First-principles data

| crystal | case | method | remark | result |
|---|---|---|---|---|
| 3-atom platinum nucleus on the clean distorted cubic TaN(100) surface | lowest form found, unreacted with the surface | PBEsol | the same calculation in r2SCAN+rVV10 missed its lab check; rests on an intact structure that is metastable against reacting with the surface; a soft, vacancy-free slab, unlike the real crystal | reaction energy for cluster(N) → cluster(N−1) + isolated adatom, all adsorbed 1.03 eV |
| Cu_6 cluster on α-cristobalite SiO2(101) (4.9 Si-H/nm²) | lowest form found, unreacted with the surface | r²SCAN+rVV10 | this method missed its lab check; rests on an intact structure that is metastable against reacting with the surface; the program warned about an electronic state | reaction energy for cluster(N) → cluster(N−1) + isolated adatom, all adsorbed 3.06 eV |
| 4-atom Pt cluster on the bare ZrN(100) surface | lowest form found, unreacted with the surface | r²SCAN+rVV10 | this method missed its lab check; the program warned about an electronic state | reaction energy for cluster(N) → cluster(N−1) + isolated adatom, all adsorbed 0.64 eV |
| 4-atom Ta cluster on the bare TiC(100) surface | lowest form found, unreacted with the surface | PBEsol | the same calculation in r2SCAN+rVV10 missed its lab check; rests on an intact structure that is metastable against reacting with the surface | reaction energy for cluster(N) → cluster(N−1) + isolated adatom, all adsorbed 1.96 eV |
| a 4-atom Al cluster on hydroxylated α-Al2O3(0001), with 15.3 bridging OH per nm² | lowest form found, unreacted with the surface | r²SCAN+rVV10 | this method missed its lab check; may include a change of the surface itself; rests on an intact structure that is metastable against reacting with the surface | reaction energy for cluster(N) → cluster(N−1) + isolated adatom, all adsorbed 1.33 eV |
| adsorbed molybdenum cluster of 3 atoms on single-layer MoS2 | lowest form found, unreacted with the surface | r²SCAN+rVV10 | this method missed its lab check; rests on an intact structure that is metastable against reacting with the surface; the flat form isn't level | reaction energy for cluster(N) → cluster(N−1) + isolated adatom, all adsorbed 2.41 eV |
| a 5-atom Co cluster on bare Si(100), with buckled dimers (p(2×2)) | lowest form found, unreacted with the surface | r²SCAN+rVV10 | this method missed its lab check; an atom lies within the surface; may include a change of the surface itself; rests on an intact structure that is metastable against reacting with the surface; its magnetic state differs between methods | reaction energy for cluster(N) → cluster(N−1) + isolated adatom, all adsorbed 0.41 eV |
| Ti_6/O-TiN(111) (full O layer on the next N sites) | lowest form found, unreacted with the surface | PBEsol | the same calculation in r2SCAN+rVV10 missed its lab check; rests on an intact structure that is metastable against reacting with the surface; its magnetic state differs between methods; an idealized termination | reaction energy for cluster(N) → cluster(N−1) + isolated adatom, all adsorbed -0.89 eV; energy cost of dividing into two surface-bound clusters with 4 and 2 atoms -1.06 eV |
| 3-atom W cluster on the bare GaN(10-10) surface | lowest form found, unreacted with the surface | rev-vdW-DF2 | the same calculation in r2SCAN+rVV10 missed its lab check; rests on an intact structure that is metastable against reacting with the surface | reaction energy for cluster(N) → cluster(N−1) + isolated adatom, all adsorbed 1.30 eV |
| α-MoO3(010)-supported Ru_4 cluster (bare support) | lowest form found, unreacted with the surface | r²SCAN+rVV10 | this method missed its lab check; an atom lies within the surface | reaction energy for cluster(N) → cluster(N−1) + isolated adatom, all adsorbed 0.98 eV |
| a 3-atom Cu cluster on Mo(110), with half a layer of O in threefold hollows (2×1) | lowest form found, unreacted with the surface | r²SCAN+rVV10 | this method missed its lab check; rests on an intact structure that is metastable against reacting with the surface | reaction energy for cluster(N) → cluster(N−1) + isolated adatom, all adsorbed 0.45 eV |
| Ti_3 adsorbed on pristine β-Mo2N(001) | lowest form found, unreacted with the surface | r²SCAN+rVV10 | this method missed its lab check; rests on an intact structure that is metastable against reacting with the surface; the slab's magnetism may be an artefact | reaction energy for cluster(N) → cluster(N−1) + isolated adatom, all adsorbed 0.91 eV |
| graphene-supported Au_6 cluster | lowest form found, unreacted with the surface | PBEsol | the same calculation in r2SCAN+rVV10 missed its lab check; a larger cell may hold a lower, longer shape; the program warned about an electronic state | reaction energy for cluster(N) → cluster(N−1) + isolated adatom, all adsorbed 2.73 eV |
| 6-atom Ir cluster on the bare TaC(100) surface | lowest form found, unreacted with the surface | r²SCAN+rVV10 | this method missed its lab check; a larger cell may hold a lower, longer shape | reaction energy for cluster(N) → cluster(N−1) + isolated adatom, all adsorbed 0.93 eV |
| adsorbed iridium cluster of 5 atoms on single-layer MoTe2 | lowest form found, unreacted with the surface | rev-vdW-DF2 | the same calculation in r2SCAN+rVV10 missed its lab check; rests on an intact structure that is metastable against reacting with the surface | reaction energy for cluster(N) → cluster(N−1) + isolated adatom, all adsorbed 1.93 eV; energy cost of dividing into two surface-bound clusters with 3 and 2 atoms 3.54 eV |
| a 6-atom Au cluster on bare MgO(100) | lowest form found, unreacted with the surface | rev-vdW-DF2 | the same calculation in r2SCAN+rVV10 missed its lab check; a larger cell may hold a lower, longer shape; the program warned about an electronic state | reaction energy for cluster(N) → cluster(N−1) + isolated adatom, all adsorbed 2.17 eV |